With HSE06, we obtain for Mg on Si's site next to interstitial C in 4H-SiC in P63mc (on the quasi-cubic site of Si, net spin 1 μB at charge +1 and 0 μB at charge 0, in a metastable form at charge 0) (remark: it has rearranged away from the named sites; from an extrapolated curve; such barriers missed their lab check, and real ones can be far lower) a classical hole capture barrier at charge 0 from the configuration coordinate diagram of 0.06 eV.
With DD-r2SCAN, we obtain for the complex formed by silicon substituting for hafnium and tungsten substituting for hafnium (Si_Hf–W_Hf) in monoclinic HfO2 in P2_1/c (total magnetic moment 1 μB for q = +1 and 2 μB for q = 0, metastable configuration at q = 0) (remark: from an extrapolated curve; such barriers missed their lab check, and real ones can be far lower) a classical electron-capture energy barrier from the crossing of the configuration-coordinate curves, initial charge +1 of 0.38 eV.
With HSE06, we obtain for ruthenium substituting for titanium (Ru_Ti) in rutile (TiO2) (total spin moment of 2 μB in the 0 charge state and 1 μB in the -1 charge state) (remark: depends on the cell's size; the host also self-traps holes; such barriers missed their lab check, and real ones can be far lower) a classical hole capture barrier at charge -1 from the configuration coordinate diagram of 0.72 eV and a Marcus barrier for hole capture in charge state -1 of 0.72 eV.
Calculations on scandium substituting for aluminum (Sc_Al) in alpha-Al2O3 (total spin moment of 1 μB in the +1 charge state and 0 μB in the 0 charge state) with DD-r2SCAN (remark: from an extrapolated curve; such barriers missed their lab check, and real ones can be far lower) yield a classical hole capture barrier at charge 0 from the configuration coordinate diagram of 0.04 eV and a Marcus barrier for hole capture in charge state 0 of 0.05 eV.